Simulation summary

Calculations on O-site Cl in amorphous In-Zn mixed oxide ([In]:[Zn] = 1:1) with HSE06 (relaxed in HSE06) (remark: a learned potential made the glass; not checked against measurements; the sites that gave a value needn't be typical) yield a standard deviation over sites of the reaction energy of filling the O vacancy (from ½Cl2, charge 0 when empty and +1 when filled, Fermi level at the conduction band minimum) of 0.45 eV and a standard deviation over sites of the reaction energy of filling the O vacancy (from ½Cl2, charge +2 when empty and +1 when filled, Fermi level at the conduction band minimum) of 0.54 eV.
With HISS, we obtain for O-site Cl in amorphous In-Ga mixed oxide ([In]:[Ga] = 1:1) (remark: a learned potential made the glass; not checked against measurements) a standard deviation over sites of the reaction energy of filling the O vacancy (from ½Cl2, charge +2 when empty and +1 when filled, Fermi level at the conduction band minimum) of 0.74 eV.
With r²SCAN, we obtain for N on O's site in amorphous In-Zn oxide (In:Zn = 1:3) (remark: a learned potential made the glass; not checked against measurements, and a related check on crystals missed; the sites that gave a value needn't be typical) a standard deviation over sites of the reaction energy of filling the O vacancy (from ½N2, charge 0 when empty and -1 when filled, Fermi level at the conduction band minimum) of 0.61 eV and a standard deviation over sites of the reaction energy of filling the O vacancy (from ½N2, charge +2 when empty and -1 when filled, Fermi level at the conduction band minimum) of 0.78 eV.
Calculations on a substitutional fluorine impurity (F_O) in amorphous In-Ga-Zn-O of composition In:Ga:Zn = 2:1:2 with HSE (remark: a learned potential made the glass; not checked against measurements) yield a standard deviation over sites of the reaction energy of filling the O vacancy (from ½F2, charge +2 when empty and +1 when filled, Fermi level at the conduction band minimum) of 0.51 eV.
With HSE, we obtain for fluorine incorporated in place of oxygen in the amorphous In2O3 network (remark: a learned potential made the glass; not checked against measurements; the sites that gave a value needn't be typical) a standard deviation over sites of the reaction energy of filling the O vacancy (from ½F2, charge 0 when empty and +1 when filled, Fermi level at the conduction band minimum) of 0.28 eV and a standard deviation over sites of the reaction energy of filling the O vacancy (from ½F2, charge +2 when empty and +1 when filled, Fermi level at the conduction band minimum) of 0.50 eV.
Calculations on a substitutional chlorine impurity (Cl_O) in amorphous In-Ga-Zn-O of composition In:Ga:Zn = 10:1:1 with DD-PBE0 (remark: a learned potential made the glass; not checked against measurements; the sites that gave a value needn't be typical) yield a standard deviation over sites of the reaction energy of filling the O vacancy (from ½Cl2, charge 0 when empty and +1 when filled, Fermi level at the conduction band minimum) of 0.85 eV and a standard deviation over sites of the reaction energy of filling the O vacancy (from ½Cl2, charge +2 when empty and +1 when filled, Fermi level at the conduction band minimum) of 0.23 eV.
Calculations on O-site N in amorphous In-Ga mixed oxide ([In]:[Ga] = 3:1) with HISS (remark: a learned potential made the glass; not checked against measurements, and a related check on crystals missed) yield a standard deviation over sites of the reaction energy of filling the O vacancy (from ½N2, charge +2 when empty and -1 when filled, Fermi level at the conduction band minimum) of 0.74 eV.
Calculations on a substitutional fluorine impurity (F_O) in amorphous In-Ga-Zn-O of composition In:Ga:Zn = 1:4:1 with HISS (remark: a learned potential made the glass; not checked against measurements) yield a standard deviation over sites of the reaction energy of filling the O vacancy (from ½F2, charge 0 when empty and +1 when filled, Fermi level at the conduction band minimum) of 0.57 eV and a standard deviation over sites of the reaction energy of filling the O vacancy (from ½F2, charge +2 when empty and +1 when filled, Fermi level at the conduction band minimum) of 0.66 eV.